Computed values

We ran r²SCAN on the point defect Os_Si in 4H-SiC (h configuration on the Si sublattice, M(q = 0) = 0 μ_B, M(q = -1) = 1 μ_B) and found that its ΔQ in the one-dimensional configuration coordinate diagram (0/-1) is 0.49 amu^½ Å and its largest atomic displacement between the 0 and -1 charge states is 0.05 angstrom.
We ran HSE on near-interface V_O in a HfO2/SiO2/Si(001) heterostructure (in the a-HfO2 film, 1.1 Å past its first interface with SiO2 (interface 2 of the stack), site's bonded neighbours: 3 Hf) (remark: one site in one model; not converged with the cell's size; a lower structure may be missing; this method missed its lab check; includes rebonding) and found that its ΔQ = (Σ m_i ΔR_i²)^½ between charge states +2 and 0 is 17.1 amu^½ Å.